Relaxed structures from a DFT study of B on Ga's site next to Ca on Ga's site in GaN (P63mc)

They can include metastable forms, forms that only their symmetry keeps from distorting, and reference structures, such as a clean host or a free molecule. Many lattices were held, and may come from another functional. Learned potentials proposed many of the starting structures, and made any amorphous part.

A supercell with the defect (1 B, 1 Ca, 34 Ga and 36 N atoms, net moment 1 μB), relaxed in r2SCAN:
72
Lattice="-7.9599 2.7574 5.1846 7.9599 -2.7574 5.1846 4.7759 8.2721 5.1846" pbc="T T T"
N -0.226 1.946 1.887
Ca 1.586 0.777 2.4
Ga -1.662 0.945 2.599
N 6.344 -1.856 4.525
N -3.176 3.654 4.517
N 0.009 3.686 4.54
N 3.203 3.69 4.534
N -1.675 0.927 4.56
N 4.774 0.899 4.554
N 1.568 0.929 4.664
Ga 4.739 -0.944 5.184
Ga -3.291 1.841 5.198
Ga -0.028 1.839 5.18
Ga 3.164 1.832 5.179
Ga 6.356 1.827 5.195
Ga 4.793 4.547 5.195
Ga -1.585 4.58 5.182
Ga 1.606 4.591 5.18
Ga 3.284 7.36 5.204
N 6.374 6.927 6.748
N -3.211 1.834 7.137
N 3.186 1.843 7.142
N -0.032 1.854 7.145
N 6.344 1.857 7.138
N 4.763 4.536 7.133
N 8.006 4.506 7.143
N -1.548 4.594 7.128
N 1.61 4.602 7.13
N -4.563 4.705 7.068
N 0.01 7.363 7.145
N 3.205 7.361 7.143
N 4.679 -0.945 7.152
Ga 1.581 0.94 7.733
Ga 7.973 6.347 7.721
Ga 4.765 6.366 7.721
Ga -1.607 0.917 7.764
Ga 4.768 0.907 7.756
Ga 7.939 0.932 7.77
Ga 9.602 3.639 7.791
Ga -3.138 3.69 7.779
Ga 0.021 3.689 7.766
Ga 3.18 3.664 7.775
Ga 6.37 3.662 7.791
Ga -4.728 6.45 7.761
Ga -1.583 6.425 7.761
Ga 1.605 6.439 7.766
Ga -0.078 9.19 7.824
N 1.588 1.185 9.69
N 0.005 3.72 9.709
N 3.211 3.731 9.715
N 6.388 3.676 9.743
N 9.63 3.682 9.745
N -1.588 6.406 9.718
N 1.605 6.45 9.723
N 7.929 6.425 9.679
N 4.798 6.457 9.678
N -2.941 9.224 9.813
N -0.249 9.204 9.809
Ga -0.099 1.901 10.37
Ga 3.278 1.905 10.369
Ga 1.603 4.602 10.373
Ga 4.809 4.632 10.377
Ga 7.994 4.594 10.367
Ga -0.002 7.291 10.385
Ga 3.202 7.359 10.368
Ga 6.368 7.377 10.382
B -1.591 9.479 10.505
N 1.609 4.573 12.322
N 4.816 4.657 12.333
N 3.223 7.338 12.34
N 6.36 7.375 12.33
Ga 4.833 6.462 13.014

A supercell with the defect (1 B, 1 Ca, 34 Ga and 36 N atoms, net moment 1 μB), relaxed in HSE06:
72
Lattice="-7.9599 2.7574 5.1846 7.9599 -2.7574 5.1846 4.7759 8.2721 5.1846" pbc="T T T"
N -0.228 1.944 1.886
Ca 1.586 0.781 2.411
Ga -1.664 0.944 2.597
N 6.344 -1.857 4.526
N -3.176 3.654 4.518
N 0.009 3.686 4.539
N 3.204 3.69 4.534
N -1.674 0.926 4.559
N 4.775 0.899 4.552
N 1.569 0.927 4.677
Ga 4.738 -0.943 5.183
Ga -3.287 1.841 5.201
Ga -0.029 1.84 5.181
Ga 3.167 1.833 5.179
Ga 6.356 1.827 5.193
Ga 4.794 4.543 5.197
Ga -1.583 4.581 5.181
Ga 1.607 4.59 5.179
Ga 3.28 7.36 5.206
N 6.373 6.927 6.751
N -3.211 1.832 7.138
N 3.189 1.845 7.141
N -0.035 1.856 7.145
N 6.343 1.856 7.138
N 4.763 4.535 7.134
N 8.006 4.504 7.144
N -1.547 4.596 7.128
N 1.609 4.601 7.13
N -4.563 4.704 7.067
N 0.01 7.364 7.145
N 3.205 7.359 7.143
N 4.678 -0.945 7.153
Ga 1.581 0.945 7.714
Ga 7.974 6.343 7.719
Ga 4.764 6.363 7.719
Ga -1.606 0.916 7.764
Ga 4.767 0.907 7.756
Ga 7.937 0.931 7.768
Ga 9.602 3.637 7.79
Ga -3.137 3.691 7.777
Ga 0.02 3.69 7.766
Ga 3.18 3.665 7.774
Ga 6.37 3.66 7.79
Ga -4.727 6.449 7.759
Ga -1.582 6.426 7.76
Ga 1.604 6.438 7.766
Ga -0.079 9.19 7.824
N 1.588 1.21 9.676
N 0.004 3.721 9.71
N 3.212 3.733 9.715
N 6.388 3.676 9.742
N 9.629 3.681 9.745
N -1.588 6.406 9.719
N 1.603 6.449 9.725
N 7.929 6.425 9.68
N 4.798 6.458 9.678
N -2.94 9.222 9.816
N -0.249 9.201 9.813
Ga -0.108 1.908 10.372
Ga 3.287 1.912 10.37
Ga 1.603 4.601 10.372
Ga 4.809 4.633 10.375
Ga 7.993 4.593 10.366
Ga -0.003 7.288 10.386
Ga 3.201 7.358 10.366
Ga 6.367 7.374 10.385
B -1.591 9.469 10.51
N 1.609 4.572 12.322
N 4.817 4.656 12.333
N 3.223 7.337 12.342
N 6.36 7.375 12.334
Ga 4.834 6.46 13.013

A supercell with the defect (1 B, 1 Ca, 34 Ga and 36 N atoms, net moment 1 μB), relaxed in PBEsol:
72
Lattice="-7.9599 2.7574 5.1846 7.9599 -2.7574 5.1846 4.7759 8.2721 5.1846" pbc="T T T"
N -0.227 1.953 1.88
Ca 1.596 0.782 2.333
Ga -1.656 0.947 2.598
N 6.351 -1.849 4.523
N -3.18 3.659 4.519
N 0.007 3.686 4.544
N 3.202 3.689 4.539
N -1.671 0.93 4.56
N 1.569 0.927 4.621
N 4.771 0.902 4.558
Ga 4.748 -0.944 5.185
Ga -3.291 1.843 5.195
Ga -0.019 1.834 5.178
Ga 3.153 1.827 5.182
Ga 6.356 1.827 5.197
Ga -1.592 4.581 5.183
Ga 1.604 4.594 5.18
Ga 4.794 4.554 5.196
Ga 3.286 7.366 5.201
N 6.373 6.912 6.754
N -3.212 1.835 7.136
N -0.021 1.847 7.148
N 6.34 1.859 7.141
N 4.759 4.537 7.136
N 8.004 4.505 7.142
N -1.55 4.593 7.131
N 1.608 4.603 7.13
N -4.543 4.723 7.058
N 0.009 7.363 7.145
N 3.206 7.363 7.141
N 4.682 -0.946 7.152
N 3.175 1.835 7.151
Ga 7.973 6.347 7.725
Ga 4.763 6.368 7.726
Ga -1.605 0.919 7.763
Ga 1.579 0.928 7.805
Ga 4.766 0.905 7.759
Ga 7.937 0.932 7.772
Ga 9.602 3.642 7.791
Ga -3.138 3.687 7.786
Ga 0.023 3.682 7.768
Ga 3.175 3.659 7.777
Ga 6.368 3.664 7.792
Ga -1.582 6.426 7.765
Ga 1.606 6.441 7.767
Ga -4.728 6.458 7.766
Ga -0.079 9.194 7.823
N 1.59 1.088 9.745
N 0 3.725 9.709
N 3.21 3.732 9.717
N 6.387 3.677 9.744
N 9.631 3.684 9.744
N -1.59 6.408 9.72
N 7.933 6.426 9.681
N 1.603 6.454 9.724
N 4.796 6.456 9.681
N -2.946 9.226 9.809
N -0.245 9.206 9.806
Ga 3.241 1.888 10.349
Ga -0.06 1.889 10.353
Ga 1.599 4.605 10.37
Ga 4.806 4.63 10.379
Ga 7.993 4.595 10.368
Ga -0.006 7.3 10.383
Ga 3.201 7.361 10.367
Ga 6.369 7.381 10.375
B -1.591 9.516 10.492
N 1.607 4.574 12.322
N 4.817 4.66 12.335
N 3.221 7.34 12.338
N 6.361 7.378 12.321
Ga 4.834 6.468 13.013

A supercell with the defect (1 B, 1 Ca, 34 Ga and 36 N atoms, net moment 1 μB), relaxed in RPBE:
72
Lattice="-7.9599 2.7574 5.1846 7.9599 -2.7574 5.1846 4.7759 8.2721 5.1846" pbc="T T T"
N -0.221 1.949 1.886
Ca 1.596 0.779 2.336
Ga -1.656 0.947 2.601
N 6.349 -1.85 4.522
N -3.179 3.658 4.517
N 0.008 3.686 4.546
N 3.203 3.691 4.539
N -1.674 0.931 4.564
N 1.568 0.929 4.609
N 4.77 0.902 4.561
Ga 4.747 -0.945 5.186
Ga -3.295 1.844 5.194
Ga -0.019 1.833 5.177
Ga 3.15 1.828 5.18
Ga 6.358 1.825 5.197
Ga -1.593 4.58 5.183
Ga 1.604 4.595 5.181
Ga 4.796 4.559 5.193
Ga 3.291 7.366 5.2
N 6.373 6.924 6.749
N -3.214 1.838 7.136
N -0.018 1.844 7.149
N 6.342 1.859 7.141
N 4.759 4.538 7.135
N 8.005 4.507 7.142
N -1.549 4.592 7.131
N 1.608 4.604 7.131
N -4.55 4.718 7.063
N 0.01 7.364 7.145
N 3.207 7.366 7.142
N 4.682 -0.947 7.152
N 3.171 1.833 7.152
Ga 4.764 6.371 7.726
Ga 7.972 6.351 7.725
Ga -1.607 0.92 7.761
Ga 1.578 0.921 7.808
Ga 4.766 0.905 7.756
Ga 7.938 0.932 7.774
Ga 9.603 3.642 7.792
Ga -3.139 3.687 7.789
Ga 0.025 3.68 7.768
Ga 3.174 3.658 7.776
Ga 6.369 3.666 7.793
Ga -1.582 6.426 7.763
Ga 1.607 6.442 7.766
Ga -4.729 6.457 7.767
Ga -0.08 9.194 7.822
N 0.004 3.718 9.71
N 3.208 3.728 9.718
N 6.388 3.677 9.745
N 9.633 3.686 9.746
N -1.588 6.408 9.718
N 7.931 6.428 9.679
N 1.603 6.455 9.723
N 4.797 6.457 9.679
N 1.59 1.054 9.759
N -2.94 9.237 9.808
N -0.25 9.218 9.804
Ga -0.061 1.882 10.356
Ga 3.241 1.883 10.352
Ga 1.599 4.605 10.371
Ga 4.806 4.629 10.379
Ga 7.995 4.597 10.367
Ga -0.006 7.306 10.381
Ga 3.202 7.361 10.367
Ga 6.369 7.384 10.372
B -1.591 9.528 10.489
N 1.607 4.574 12.323
N 4.816 4.66 12.336
N 3.222 7.34 12.338
N 6.361 7.378 12.316
Ga 4.833 6.469 13.013
